Simulation summary

Task: estimate the HSE12 result for YAgGa2Al intermetallic in F222, No. 22.
Answer: density of states within about 0.4 eV of the Fermi level 0.173 states/eV per atom

Q: What does HSE06 give for VAu4 intermetallic in Fmmm, No. 69?
A: The density of states within about 0.4 eV of the Fermi level is 0.462 states/eV per atom.

Task: estimate the SCAN result for ScAl3B8 (scandium aluminum boride) in P6/mmm, No. 191.
Answer: density of states within about 0.4 eV of the Fermi level 0.160 states/eV per atom

Task: estimate the LDA result for GeAs in C2/m.
Answer: density of states within about 0.4 eV of the Fermi level 0.084 states/eV per atom

Q: What does AM05 give for FeRuRh10 intermetallic in C2/m, No. 12 (remark: not the ground state)?
A: The density of states within about 0.4 eV of the Fermi level is 1.272 states/eV per atom, the spin polarisation near the Fermi level is 9.13 % and the largest spin moment on one atom is 2.873 μB.

Q: What does optPBE-vdW give for NbWRu6Si4 in I4/mmm (at 4 GPa)?
A: The density of states within about 0.4 eV of the Fermi level is 0.518 states/eV per atom.

Q: What does r2SCAN give for TaVN2 in P321?
A: The density of states within about 0.4 eV of the Fermi level is 0.266 states/eV per atom.

Task: estimate the HSE06 result for ε-Ti2N.
Answer: density of states within about 0.4 eV of the Fermi level 0.347 states/eV per atom and highest zone-centre vibration of the computed cell 660.3 cm⁻¹

Q: What does r2SCAN give for Zr6C3N2 in C2/m, No. 12?
A: The density of states within about 0.4 eV of the Fermi level is 0.295 states/eV per atom.

Q: What does LDA give for MgRuO4 (magnesium ruthenium oxide) in Pnc2, No. 30 (-0.8% equibiaxial strain in (001))?
A: The density of states within about 0.4 eV of the Fermi level is 0.591 states/eV per atom, the energy relative to the unstrained cell is 1.226 meV/atom and the mean in-plane stress, positive in tension is -2.009 GPa.

Task: estimate the r²SCAN+rVV10 result for VSSe in P3m1 (on the lattice of HfSSe).
Answer: density of states within about 0.4 eV of the Fermi level 0.493 states/eV per atom, spin polarisation near the Fermi level 55.24 % and largest spin moment on one atom 1.451 μB

Task: estimate the PBEsol result for Zr2InC in Cm.
Answer: density of states within about 0.4 eV of the Fermi level 0.418 states/eV per atom and highest zone-centre vibration of the computed cell 595.3 cm⁻¹

Q: What does PBEsol give for Ru4NiPt3P4 (ruthenium nickel platinum phosphide) in P-43m, No. 215 (remark: doubtful)?
A: The density of states within about 0.4 eV of the Fermi level is 0.511 states/eV per atom.

Task: estimate the r²SCAN+D3(BJ) result for BaGaSi (barium gallium silicide) in P4/nmm, No. 129.
Answer: density of states within about 0.4 eV of the Fermi level 0.408 states/eV per atom

Task: estimate the PBEsol result for Sr2Ru4Ge2AsP in Amm2, No. 38.
Answer: density of states within about 0.4 eV of the Fermi level 0.464 states/eV per atom, shear modulus (Hill average) 64.44 GPa, Young's modulus (Hill average) 157.8 GPa, highest zone-centre vibration of the computed cell 382.9 cm⁻¹, energy of mixing from SrRu2GeP and SrRu2GeAs in the I4mm structure -0.735 meV/atom and Poisson's ratio (Hill average) 0.224

Q: What does HSE06 give for B2 ScZn?
A: The density of states within about 0.4 eV of the Fermi level is 0.586 states/eV per atom and the highest zone-centre vibration of the computed cell is 219.5 cm⁻¹.